We ran MS1 on Zn₄N₂HF in No. 22 and found that its energy of mixing from Zn2NF and Zn2NH in the I41/amd structure is 10.07 meV/atom.